Calculated properties

Within PBEsol, MoZn6 (space group Fm-3m) is found to have a K_0 of 111 GPa. NiRhPdGa (space group F-43m) was studied in PBEsol (remark: without LO-TO splitting), where its highest Γ-point phonon frequency equals 220 cm-1.